Calculated properties

H–Zr pair (neutral atoms, isolated), lowest electronic state found | scalar-relativistic r2SCAN | energy difference ΔE between the second-lowest and lowest electronic configurations found at a separation of 1.2 Å: 0.02 eV | energy difference ΔE between the second-lowest and lowest electronic configurations found at a separation of 1.3 Å: 0.05 eV | energy difference ΔE between the second-lowest and lowest electronic configurations found at a separation of 1.4 Å: 0.05 eV | energy difference ΔE between the second-lowest and lowest electronic configurations found at a separation of 1.5 Å: 0.05 eV
gaseous HfCl3(NCO), name: trichloro(isocyanato)hafnium | ωB97X-D3(BJ) | ZPVE: 0.460 eV | smallest harmonic wavenumber: 28 cm⁻¹ | highest normal-mode frequency (harmonic): 2346 cm⁻¹
Σ31 (51-60)[0001] symmetric tilt grain boundary in hcp Ru | DFT (PBEsol) (remark: the same calculation in r2SCAN missed its lab check; a lower structure may exist) | σ_GB (grain boundary energy): 2.091 J/m2
reduced-density amorphous InGaZnO4 (ρ = 5.24 g cm⁻³), Ga atom (bonded to 4 O at 1.81 to 1.90 Å), defect-free, quenched sample 5 | HSE06 on r2SCAN geometries (remark: such values missed their lab check; a learned potential made the glass) | ⁷¹Ga NMR quadrupolar coupling parameter C_Q: -22.5 MHz